Computed values

compound	space group	system	method	result	experiment
CaGa2SnAs4	I-42m	-	HSE06 hybrid DFT	calculated least direct gap 0.91 eV	-
Cu2HgSiSe2S2	C2	temperature: 600, bands: hse06, doping: 19	r²SCAN's bands fitted to HSE06's (with spin-orbit coupling)	band gap of the bands used, in HSE06 with spin-orbit coupling, negative for an overlap 1.19 eV	-
Cd2FeSbO6	P21/c	(001) facet	r2SCAN meta-GGA	surface energy 1.25 J/m²	-
SrGe4O9	C2	-	DD-r²SCANH with spin-orbit coupling	calculated band gap 6.74 eV	-
K2Pb2O3	I213	-	r²SCAN+rVV10	density 6.17 g/cm³; energy above competing phases -56 meV/atom; cohesive energy 3.82 eV/atom	density 5.98 g/cm³ (cubic)
ZrNb2C3	Immm	-	r2SCAN meta-GGA	ratio of the second-greatest to the greatest of the three principal plasma energies 0.95; share of sunlight that a flat surface absorbs 45 %; transmittance of daylight through a film 10 nm thick 50 %; plasmonic quality −ε1/ε2 at 633 nm 0.00; reflectance at 633 nm 37 %; contrast of the reflectance between polarisations at 633 nm 5 points	-
Bi3SbTe2	C2/c	-	r²SCAN+rVV10	formation energy -0.05 eV per atom	-
calcium scandate	Pnma	-	r2SCAN meta-GGA	lattice thermal conductivity in its best direction at 300 K by the Boltzmann equation in r2SCAN 11.49 W/(m K)	-